Calculated properties

crystal; method; E_bind [meV Å⁻²]; interlayer distance [Å]; interface dipole energy [eV]
PtTeSe/Mo0.75W0.25Te2 heterobilayer; r2SCAN+rVV10; 16.76; 3.573; 0.328